Computed values

In4P2AsSb (R3m, No. 160), substitutional Ge on the In site (next to 3 P and 1 Sb), site fraction 1/16 by DFT (LDA) -> calculated energy of the lowest unoccupied state relative to the highest occupied state 0.000 eV
In2Al2SbAs3 (R3m, No. 160), substitutional Hg on the Al site (next to 1 As and 3 Sb), site fraction 1/8 by PBE+D3 -> calculated energy of the lowest unoccupied state relative to the highest occupied state 0.000 eV
SnGe4STe4 (Cm), neutral Te vacancy (site 1 of 4), 30-atom cell by PBE0 -> calculated energy of the lowest unoccupied state relative to the highest occupied state 0.667 eV
CuAu-ordered InGaSb2 (P-4m2), Cd substituting for In, 12.5% Cd by PBEsol+D3 -> calculated energy of the lowest unoccupied state relative to the highest occupied state 0.000 eV